{"formula": "clean Mo(110)", "case": "reaction Hf(NMe2)4 → Hf(NMe2)3* + NMe2* (Hf(NMe2)4 = tetrakis(dimethylamido)hafnium) at a full inhibitor layer of butanethiol (bound by BuSH → C4H9S* + ½ H2; 5.9 per nm²), less one molecule per cell,, in-plane cell area 1.54 nm²", "xc": "rev-vdW-DF2//r2SCAN+rVV10", "remark": "not checked against measurements; a surface atom is drawn up, over an unknown barrier; from a constrained structure, not a true saddle", "transition-state energy (relative to the separated reactants) [eV]": 5.92, "activation barrier (from the adsorbed state) [eV]": 6.43, "shift of the transition-state energy by the inhibitor (inhibited less uninhibited surface, each at its best site) [eV]": 8.66}